DFT results

compound  case  method  remark  common logarithm of the reaction probability per surface collision from the gas phase at 300 °C, layer blocking not included
HCOOH* → COOH* + H* on Mo(110) precovered with 1.7 (CH₃)₃CN/nm²  1.75 nm² cell  harmonic transition-state theory on optB88-vdW//rev-vdW-DF2  the same calculation in rev-vdW-DF2 missed its lab check on clean surfaces' barriers; any barrier to entering the layer is left out  0.0